Within AM05, Hf2ZrCo3Zn3In3 (space group No. 44) (remark: doubtful: it includes the strain energy of another functional's geometry) is found to have an enthalpy of mixing ΔH_mix from the F-43m end members ZrCoZnIn and HfCoZnIn of -0.477 meV per atom.